Computed values

1. HfO2 in Pca21, La on Hf's site next to Zr on Hf's site, charge 0, spin 1/2, about C1 symmetry, nucleus: Hf with 7 O at 2.01 to 2.32 Å, 2.09 Å from the atom with the most spin: HSE06 (remark: a lower, rearranged state exists; the electron may be partly the host's own; the isotropic part lacks core polarization) ¹⁷⁷Hf principal hyperfine coupling constant (smallest in magnitude) -22.7 MHz, intermediate-magnitude principal value of the ¹⁷⁷Hf hyperfine tensor -24.0 MHz, ¹⁷⁷Hf principal hyperfine coupling constant (largest in magnitude) -26.5 MHz
2. ordered Hf0.5Zr0.5O2 in Pc, complex of an Al-on-Zr substitution and an O vacancy, polar orthorhombic phase, Hf and Zr in alternate (001) planes, charge 0, spin 1/2, on the O site with 2 Hf and 2 Zr at a mean 2.19 Å, about C1 symmetry, nucleus: Hf with 6 O at 2.03 to 2.25 Å, 3.44 Å from the atom with the most spin: HSE06 (remark: hardly checked against measurements for such a metal; the isotropic part lacks core polarization) ¹⁷⁷Hf principal hyperfine coupling constant (smallest in magnitude) 5.61 MHz, intermediate-magnitude principal value of the ¹⁷⁷Hf hyperfine tensor 8.52 MHz, ¹⁷⁷Hf principal hyperfine coupling constant (largest in magnitude) 25.3 MHz
3. zircon-type HfSiO4, complex of an Y-on-Hf substitution and interstitial H, charge -1, spin 1/2, about C1 symmetry, nucleus: Hf with 8 O at 2.09 to 2.33 Å, 4.07 Å from the atom with the most spin: HSE06 (remark: this charge is never the stable one; the isotropic part lacks core polarization) ¹⁷⁷Hf principal hyperfine coupling constant (smallest in magnitude) 17.9 MHz, intermediate-magnitude principal value of the ¹⁷⁷Hf hyperfine tensor 18.0 MHz, ¹⁷⁷Hf principal hyperfine coupling constant (largest in magnitude) 22.6 MHz